First-principles data

ωB97M-V//ωB97X-D3(BJ) run on gaseous ReS⁺, cation of: rhenium monosulfide finished: multiplicity of the electronic ground state = 5
transition-state theory on optB88-vdW//r2SCAN+rVV10 run on bare Co(0001), reaction TiCl4 → TiCl3* + Cl*, 0.84 nm² cell, gas at 10 Pa (remark: r2SCAN+rVV10 missed its lab check on sticking probabilities; the product can fall back, so it assumes a further step that takes 1 s) finished: log10 of the net rate per site in s⁻¹ at 150 °C, ignoring competing reactions = 0.7, log10 of the net rate per site in s⁻¹ at 250 °C, ignoring competing reactions = 0.7, log10 of the net rate per site in s⁻¹ at 350 °C, ignoring competing reactions = 0.7, log10 of the net rate per site in s⁻¹ at 450 °C, ignoring competing reactions = 0.6
HISS run on Si dangling bond bonded to two O atoms and one Si atom near the interface between SiO2 and Si(110), 1.4 Å into the amorphous SiO2 from interface 1, total charge 0, reaction: Si-H → bare Si + H in a nearby bond (remark: one path at one site in one model; the bonds that change differ from those named; the same calculation in HSE06 missed its lab check) finished: reaction energy = 2.63 eV
rev-vdW-DF2 run on bare m-HfO2(-111) surface, ordered monolayer of the alcohol C8H18O (R-OH → RO* + H*, R = octyl, H* on a surface anion), 2-molecule cell, 4.58 molecules/nm² (remark: this kind of calculation missed its lab check; protons moved, so the layer isn't quite the equation's product) finished: height of the monolayer's topmost atom above that of the uncoated surface, excluding hydrogen atoms = 8.8 Å
binary-encounter-Bethe (BEB) theory on Hartree-Fock orbitals with an ωB97M-V threshold run on gaseous BCl2(OH), name: dichloro(hydroxy)borane (remark: not checked against measurements) finished: peak total electron-impact ionisation cross-section = 9.00 Å², peak position of the electron-impact ionization cross section = 78 eV
HSE06-D3(BJ)//r2SCAN+rVV10 run on (0001) face of 4H-SiC with a single hydrogen atom on every outermost silicon, reaction Si-H* + RuO4 → Si-(RuO4·H)*, 0.98 nm² periodic slab model (remark: not checked against measurements; on the hexagonally stacked one of this polytype's two terraces) finished: E(adsorbed products) − E(separated reactants) = -3.86 eV
RPBE//rev-vdW-DF2 run on reaction 2 MoOF4(g) + B2H6(g) → Mo(s) + MoO2F2(g) + 2 BF3(g) + 3 H2(g) (remark: this method missed its lab check, putting depositions too far uphill) finished: reaction energy (electronic) = -3.85 eV, ΔG_rxn (200 °C, each gas at 1 bar) = -5.88 eV, ΔG_rxn (300 °C, each gas at 1 bar) = -6.24 eV, ΔG_rxn (400 °C, each gas at 1 bar) = -6.60 eV
PBEsol run on diffusion of the Sc self-interstitial in bulk Al3Sc (remark: the same calculation in r2SCAN missed its lab check; the defect's lowest form includes an antisite, and might come apart; a path might leave an antisite behind) finished: diffusion barrier = 0.82 eV